formula	symmetry	case	measured	theory	theoretical band gap [eV]
Pd₆AuCu	P4/mmm, No. 123	-	-	HSE06	0.0
La₂Pd₄As₃Sb	P4̄m2, No. 115	-	-	PBEsol	0.0
Rb2GeClBr3	Immm	on the lattice of Cs2GeClBr3	-	HSE06	1.9
Ba₅Sb₂OSe	P4/mmm, No. 123	at the lattice parameters of Ba₅Bi₂OSe	-	HSE06	1.2
Ti₅Mo₃	P4/mmm, No. 123	-1.5% uniaxial strain parallel to [001]	unstrained Ti0.625Mo0.375 (alloy, bcc, Im-3m): band gap = 0 eV (a metal, no gap)	HSE06	0.0
CsRbO₂	C2/c, No. 15	at the lattice parameters of CsKO₂	-	PBEsol	2.2
Pb₃SiSe	Imma, No. 74	at the lattice parameters of Ba₃SiSe	-	vdW-DF-C09	0.0
Nb3RhCo4Ir4	P2/m	-	-	HSE06	0.0
HfTiIr₂Co₂Ga₂	P4̄m2, No. 115	at the lattice parameters of HfMnIr₂Co₂Ga₂	-	r²SCAN	0.0
Ga₂AlPAs₂	Imm2, No. 44	-3% equibiaxial strain in (010), other strain components zero	-	GW (G0W0 from PBEsol)	1.5
NbMoAuAl5	Pmm2	-	-	LDA	0.0
K₂CdTiO₄	I4̄, No. 82	-	-	GW (G0W0 from r²SCAN)	4.7
In₄Al₂NAs₅	P3m1, No. 156	4.5 GPa	-	LDA	0.0
Cd₄ZnSe₅	R3̄m, No. 166	-	-	LDA	0.0
In₅AlGa₂PAs₇	Pm, No. 6	under biaxial strain of -3% in the (100) plane	-	B3PW91	1.1
CdHgZn₃Se₅	Imm2, No. 44	+3% equibiaxial strain in (001), other strain components zero	-	HSE03	1.1
RbKH₂S₂O₆	P1, No. 1	-	-	HSE06	6.4
InBi	P6̄m2, No. 187	+1% uniaxial strain parallel to [0001]	-	r²SCAN	0.0
chalcopyrite CuGaS₂	-	-3.6% equibiaxial strain in (110), other strain components zero	unstrained CuGaS2 (I-42d): band gap = 2.4 eV	HSE06	2.5
MgCdTe2	P1	Cm order with 58% unlike pairs	-	MN15	3.2
ZrTaNbSb	I4/mmm	-	-	WC	0.0
CdTiSeO₆	P3̄1c, No. 163	-	-	DD-RSH-CAM	4.6
In₂Se	Pnnm, No. 58	-	-	HSE06	0.0
W4CuAgGa2	Pm	-	-	HSEsol	0.0